Computed values

r2SCAN gives VWCo6 (P-6m2) a color coordinate L* of 86, a CIELAB a* (+ red, − green) of -1, a b* (CIELAB color) of 0.00 and a chroma in the CIE L*a*b* colour space of 1. HSE06 predicts that KSrUBr6 (P-31c) has a theoretical minimum vertical gap between the valence and conduction bands of 3.28 eV.